Calculated properties

With PBEsol, we obtain for OsTaLi<sub>2</sub>O<sub>6</sub> in R3 a net magnetic moment μ of 0.3 μ_B/atom.